DFT results

crystal	symmetry	case	functional	remark	result	expt.
LiYBr4	P2/m	-	DFT-LDA	doubtful	electron effective mass m* 0.98 m0	-
RbFeI3	P63/mmc	magnetic configuration: parallel	DFT (PBEsol)	-	magnetic moment per atom 0.80 μ_B/atom	-
LiAcFeH6	P3m1	-	HSE06 hybrid DFT	-	theoretical band-gap energy 2.82 eV	-
alpha-CsPbCl3	-	-	DFT-LDA	-	bulk modulus B_0 31 GPa	bulk modulus = 20.5 GPa (cubic perovskite, single crystal, 323 K, adiabatic, Hill average from single-crystal elastic constants, ultrasonic pulse)
C6H6N4O2	P-1	+2% equibiaxial strain in (100), other strain components zero	HSE06+D3(BJ)	doubtful	electron effective mass m* 2.26 m0	-
Mg2Hg3ZnS6	P3m1	same cell size and shape as Cd2Hg3ZnS6	B1WC	-	theoretical E_g^dir 1.414 eV	-
Rb2LiAuH6	I4/mmm	uniaxially strained by +1% along [100]	r2SCAN meta-GGA	doubtful	electron effective mass m* 0.97 m0	-
TiPtPb	F-43m	-	vdW-DF3-opt2	-	ΔH_f -0.51 eV atom⁻¹	-
TiPdHg2	P4/mmm	-	MS-PBEl	not the ground state	magnetic moment per atom 0.48 μ_B/atom	-
Mn3FeNi4	I4/mmm	-	PBEsol+DMFT	-	largest local d moment surviving at long times in the paramagnet 3.467 μ_B; maximum instantaneous local moment of a d shell 3.637 μ_B	-
NbIrCuAl	F-43m	-	HSE06 hybrid DFT	-	theoretical band-gap energy 0.57 eV	-
Cu2HfSSe2	C2/m	-	BEEF-vdW	-	ΔH_f -0.79 eV atom⁻¹	-
Hf2SiGe3	C2	-	OFR2	doubtful: it includes the strain energy of another functional's geometry	ΔH_f -0.45 eV atom⁻¹	-
Ti6Mo7	R-3m	-	DFT-LDA	-	electronic density of states near the Fermi level (within about 0.4 eV) 1.030 states/eV per atom	-
Ca3ScNSb2	Immm	-0.5% uniaxial strain along [010]	DFT (PBEsol)	-	theoretical band-gap energy 0.00 eV	-
Ca4H6BrCl	C2/m	uniaxially strained by +3% along [010]	r2SCAN meta-GGA	-	V/N 14.8 Å^3/atom	-